* trigonal Nb2N [P-31m], cadmium impurity atoms dissolved, element-rich limits at μi = μi(pure element) or where a vacancy formation energy reaches zero, other compounds neglected: PBEsol on r2SCAN geometries (remark: the same calculation in r2SCAN missed its lab check) equilibrium activation energy for diffusion by the Nb vacancy mechanism, relative to its most stable site (Nb-rich limit) 6.26 eV, equilibrium activation energy for diffusion by the Nb vacancy mechanism, relative to its most stable site (N-rich limit) 4.65 eV